r2SCAN predicts that AlGa2Pt (#63) has an average atomic basin volume of platinum from Bader analysis of 26.9 Å^3, an average atomic basin volume of gallium from Bader analysis of 15.0 Å^3 and an average atomic basin volume of aluminum from Bader analysis of 8.7 Å^3.
r2SCAN gives NbZr4N4 (#87) an average atomic basin volume of zirconium from Bader analysis of 12.6 Å^3, an average atomic basin volume of niobium from Bader analysis of 18.4 Å^3 and an average atomic basin volume of nitrogen from Bader analysis of 12.1 Å^3.
r2SCAN predicts that Cm(OH)2Br (#11) has a mean Bader volume per curium atom of 17.3 Å^3, an average atomic basin volume of oxygen from Bader analysis of 13.3 Å^3, an average atomic basin volume of hydrogen from Bader analysis of 2.4 Å^3 and an average atomic basin volume of bromine from Bader analysis of 31.3 Å^3.
r2SCAN gives NaBH4 (#62) an average atomic basin volume of sodium from Bader analysis of 9.4 Å^3, an average atomic basin volume of boron from Bader analysis of 3.8 Å^3 and an average atomic basin volume of hydrogen from Bader analysis of 10.1 Å^3.